Task: estimate the r2SCAN meta-GGA result for a Zn atom (bonded to 4 O; 3.56 Å from the defect) at interstitial H (charge -1; as H on metal; nearest metals Zn at 1.6 Å, Zn at 1.7 Å, Zn at 2.7 Å, Zn at 2.9 Å and Zn at 3.0 Å) in gallium zinc oxide (amorphous, 1 Ga per 5 Zn) (remark: not checked against measurements; a learned potential made the glass; usually not the lowest form at this charge; includes a lasting rearrangement of the glass; without the cell's charged background, about 0.2 eV higher per unit of positive charge; with the core hole its sign may differ).
Answer: initial-state zinc 1s core-electron binding energy minus its mean value in the film without defects -0.16 eV and initial-state Zn 1s core-level shift (CLS) from the same atom's binding energy in the pristine structure -0.43 eV

Q: What does HSE06 hybrid DFT give for Ga on Ge's site in rutile GeO2 [P42/mnm] (charge 0, spin 1/2, about Cs symmetry, nucleus: O with 3 Ge at 1.87 to 1.93 Å, 2.6 Å from the atom with the most spin, mean of 2 alike)?
A: The site-projected net spin of p character (PAW sphere) is 0.023 electrons.

Q: What does HSE06 ΔSCF on r2SCAN+rVV10 geometries give for a surface O atom (bonded to 3 La, and to Si of the adsorbate; 0.4 Å above the adsorbate-free surface's top heavy atom) beside reacted SiMe3Cl (split into C3H9Si (on O) and Cl (on La)) on bare hexagonal La2O3(0001) (coverage 0.83 per nm²) (remark: its lab check passed, but had no case like this; the substrate's O line converged slowly; other products may be lower; a little less sure, as it converged slowly)?
A: The EB(O 1s) − EB(substrate O 1s) is 2.16 eV.

Task: estimate the r2SCAN meta-GGA result for an O atom (bonded to 3 Ga; 3.79 Å from the defect) at an O vacancy (charge +2; the missing O was bonded to 3 Ga; nearest metals Ga at 2.1 Å, Ga at 2.4 Å, Ga at 3.0 Å, Ga at 3.1 Å and Ga at 3.6 Å) in amorphous In-Ga oxide (In:Ga = 1:5) (remark: not checked against measurements; a learned potential made the glass; includes a lasting rearrangement of the glass; without the cell's charged background, about 0.2 eV higher per unit of positive charge; with the core hole its sign may differ).
Answer: initial-state oxygen 1s core-electron binding energy minus its mean value in the film without defects -0.36 eV and initial-state O 1s core-level shift (CLS) from the same atom's binding energy in the pristine structure -0.41 eV

Q: What does r2SCAN with HSE06 band edges give for Pt_{Sr} in cubic SrTiO3 [Pm-3m] (growth conditions chosen to minimise the dopant's formation energy, chemical potentials of 0 eV (Pt) and -6.15 eV (Sr) referenced to the elements) (remark: not converged with the cell's size; an unsure finite-size correction; not checked against measurements)?
A: The energy of formation for net charge +6 with the electron chemical potential at the VBM is -3.71 eV.

Task: estimate the r2SCAN meta-GGA result for Sr on Ga's site in ZnInGaO4 [R3m].
Answer: nearest-neighbour Sr–O distance, charge state +1 2.27 Å and strontium displacement from the lattice site in the +1 charge state 0.41 Å

Task: estimate the r2SCAN on HSE06 geometries result for Mg on C's site next to Sn on C's site in C [Fd-3m] (charge +2, spin 1, about C3v symmetry, nucleus: C with 3 C at 1.50 to 1.51 Å and 1 Sn at 2.01 Å, with the most spin, mean of 3 alike) (remark: probably depends on the cell's size).
Answer: N↑ − N↓ in the atom's Voronoi cell 0.199 electrons

Task: estimate the RPBE//rev-vdW-DF2 result for the reaction Al(CH3CH(CH2)CH3)(EtCp)* → Al(CH3CH(CH2)CH3)* + (EtCp)* on Al/Ru-terminated RuAl(110) (remark: an adsorbate's ring lies on the surface, and has nearly left its metal).
Answer: barrier height from the adsorbed reactant to the transition state 0.02 eV

Task: estimate the HSE06 hybrid DFT result for a nearest-neighbor Li_{Mg}–v_{O} pair in magnesium oxide MgO (charge 0, spin 1/2, about C4v symmetry, nucleus: O with 6 Mg at 2.09 to 2.13 Å, 2.09 Å from the atom with the most spin, mean of 4 alike).
Answer: ¹⁷O HFC principal value Aii (lowest in magnitude) -15.0 MHz, ¹⁷O principal hyperfine coupling constant (middle by magnitude) -15.0 MHz, principal component of A(¹⁷O) with the largest absolute value -24.9 MHz and core contribution to the ¹⁷O Fermi contact term 2.34 MHz

Task: estimate the ωB97M-V//ωB97X-D3(BJ) result for the gas-phase dissociative ionization e⁻ + Se(OH)(OtBu) → Se(OH)⁺ + OtBu + 2 e⁻ (remark: not checked against measurements).
Answer: 0 K thermochemical threshold energy 11.60 eV

Q: What does rev-vdW-DF2//r2SCAN+rVV10 give for the reaction O-H* + WF6 → O-WF5* + HF (first ligand exchange) on TiN(111), with a full layer of O in the places of the next N, and H on one O in three (0.93 nm² cell) (remark: not checked against measurements)?
A: The adsorption energy of the reactant before it reacts (negative values mean binding) is -0.76 eV, the energy change on going from the separated reactants to the separated products is 0.01 eV, the product-complex energy relative to the separated reactants (products adsorbed, not yet desorbed) is -0.43 eV and the E_des of the gaseous product is 0.44 eV.

Q: What does r2SCAN on PBEsol geometries give for site-exchange disorder in calcium silicide CaSi [Cmcm] (chemical long-range order 0.75 on a scale from 0 for random to 1 for ordered) (remark: the lattice partly rebuilt itself on relaxing; a cell changed shape, which a film might not allow)?
A: The Fermi-level DOS per atom is 0.31 states/(eV atom) and the energy per atom relative to the perfect crystal is 0.214 eV per atom.

Task: estimate the r2SCAN+rVV10 result for the reaction Zr-O + H2 → Zr-H + H-O of one molecule with one Zr-O bond in Zr2Al2O7 in non-crystalline form (single representative site, r(Zr–O) = 2.16 Å, 6 O on the attacked Zr, 1 Al + 2 Zr on the leaving O, angles to the bond 117°/125°) (remark: this method missed its lab check on reaction energies; a learned potential made the glass; other bonds change too; the search is unsure in glasses with a metal; the attacked bond doesn't fully break).
Answer: reaction free energy (25 °C, 1 bar of each gas) 2.20 eV, reaction free energy (400 °C, 1 bar of each gas) 2.70 eV and reaction free energy (900 °C, 1 bar of each gas) 3.38 eV

Task: estimate the r2SCAN molecular dynamics result for the recoil ejection of Ga from the surface of bare GaN(10-10) surface (gallium at a depth of 0.26 Å from the slab's highest atom, attached through 3 Ga–N bonds, recoiling perpendicularly outward, 0 K, 0.99 nm² cell) (remark: not checked against measurements).
Answer: estimated outward kinetic energy of the ejected Ga atom after a recoil of 10.3 eV 0.17 eV, estimated outward kinetic energy of the ejected Ga atom after a recoil of 10.87 eV 0.73 eV and estimated outward kinetic energy of the ejected Ga atom after a recoil of 12.8 eV 2.66 eV

Task: estimate the DFT (PBEsol) result for the band of the O-H stretch of OH bonded to two Al (the lower in wavenumber of 2 such; 3 modes per cell) at the reacting site before the step Ru(dmbd)(CO)3 → Ru(dmbd)(CO)2* + CO (dmbd = 2,3-dimethylbutadiene) on α-Al2O3(0001) (hydroxylated, bridging OH: 15.3 nm⁻²) (1.4 nm² per periodic cell).
Answer: avg. bond length (stretching bonds) 0.973 Å

Task: estimate the r2SCAN meta-GGA result for an In atom (bonded to 6 O; 3.90 Å from the defect) at an O vacancy (charge +2; the missing O was bonded to 1 In and 4 Zn; nearest metals Zn at 2.0 Å, Zn at 2.1 Å, Zn at 2.3 Å, In at 2.4 Å and Zn at 3.0 Å) in indium zinc oxide (amorphous, 1 In per 3 Zn) (remark: not checked against measurements; a learned potential made the glass; includes a lasting rearrangement of the glass; without the cell's charged background, about 0.2 eV higher per unit of positive charge; with the core hole its sign may differ).
Answer: initial-state indium 1s core-electron binding energy minus its mean value in the film without defects -0.06 eV and initial-state In 1s core-level shift (CLS) from the same atom's binding energy in the pristine structure 0.16 eV